{"compound": "VSn2TaTe7Se", "space_group": "Pm, monoclinic", "system": "at 4 GPa", "method": "rev-vdW-DF2", "N(E) within ~0.4 eV of E_F [states/eV per atom]": 0.508}
{"compound": "TiCoRhSi", "space_group": "Cmmm", "system": "+2% biaxial strain in the (001) plane, other dimensions held", "method": "r²SCAN-L", "N(E) within ~0.4 eV of E_F [states/eV per atom]": 0.651}
{"compound": "Zr2WReS8", "space_group": "Pmm2, orthorhombic", "system": "+1.5% shear strain between [100] and [001]", "method": "vdW-DF3-opt2", "N(E) within ~0.4 eV of E_F [states/eV per atom]": 0.434, "strain energy per atom [meV atom⁻¹]": 0.570, "shearing stress [GPa]": 0.635}
{"compound": "Ba8Cu3Ag3Zn2", "space_group": "P1, triclinic", "method": "LDA", "N(E) within ~0.4 eV of E_F [states/eV per atom]": 0.685}
{"compound": "UNi2B2C", "space_group": "I4/mmm, tetragonal", "system": "+2.25% uniaxial strain along [110], other dimensions held", "method": "r²SCAN", "N(E) within ~0.4 eV of E_F [states/eV per atom]": 0.773, "maximum site-projected spin moment [μ_B]": 1.797}
{"compound": "C10H6Cl2AuI4N2", "space_group": "P-1, triclinic", "system": "-3% biaxial strain in the (001) plane, other dimensions held", "method": "r²SCAN+rVV10", "N(E) within ~0.4 eV of E_F [states/eV per atom]": 0.113}
{"compound": "molybdenum monoarsenide", "space_group": "Cmcm, orthorhombic", "system": "on the lattice of NbAs", "method": "AM05", "N(E) within ~0.4 eV of E_F [states/eV per atom]": 0.815}
{"compound": "MnFe15", "space_group": "Pm-3m, cubic", "method": "r²SCAN", "N(E) within ~0.4 eV of E_F [states/eV per atom]": 0.794, "spin polarization near the Fermi level [%]": -64.72, "maximum site-projected spin moment [μ_B]": 3.488}
{"compound": "PbSi5Ge6", "space_group": "P3m1", "method": "LDA", "N(E) within ~0.4 eV of E_F [states/eV per atom]": 0.168}
{"compound": "BaSrGa6AlIn", "space_group": "Imm2", "system": "+2% biaxial strain in the (010) plane", "method": "r²SCAN", "remark": "doubtful", "N(E) within ~0.4 eV of E_F [states/eV per atom]": 0.280, "strain energy per atom [meV atom⁻¹]": 5.030}
{"compound": "Zr4Cu3Ni5Sn4", "space_group": "P-43m, cubic", "method": "LDA", "N(E) within ~0.4 eV of E_F [states/eV per atom]": 0.361}
{"compound": "Ta2V2CrRh", "space_group": "Pm", "method": "mBEEF", "N(E) within ~0.4 eV of E_F [states/eV per atom]": 0.743}
{"compound": "LaIrRhPt3", "space_group": "Imma, orthorhombic", "method": "HSE06", "N(E) within ~0.4 eV of E_F [states/eV per atom]": 0.510}
{"compound": "TaSn2", "space_group": "Fddd", "method": "optB88-vdW", "N(E) within ~0.4 eV of E_F [states/eV per atom]": 0.520}
{"compound": "ScB12", "space_group": "Fm-3m", "system": "at 3 GPa", "method": "BEEF-vdW", "N(E) within ~0.4 eV of E_F [states/eV per atom]": 0.081}
{"compound": "La8Cu2Ag", "space_group": "C2/m, monoclinic", "system": "-2.4% biaxial strain in the (010) plane", "method": "r²SCAN", "N(E) within ~0.4 eV of E_F [states/eV per atom]": 0.987, "strain energy per atom [meV atom⁻¹]": 7.189, "half-trace of the in-plane stress tensor (compression negative) [GPa]": -1.496}